Computed values

HSE06 predicts that AgHg2GaS4 in I-42m has a calculated least direct gap of 1.19 eV, a calculated band gap with spin-orbit coupling of 1.18 eV, a density of 6.16 g/cm³ and an energy above competing phases of 2 meV/atom.

r²SCAN gives Mo2Si in I4/mcm a net magnetic moment of 0.00 μB per atom.

r2SCAN+U+rVV10 gives MnCrTeO6 in P21212 a density of 4.79 g/cm³ and an energy above competing phases of 190 meV/atom.

r²SCAN gives a neutral Fe monovacancy (V_Fe) in tetragonal Fe2Pt in I4/mmm, No. 139 (at the Fe-rich extreme) a formation energy of 0.94 eV.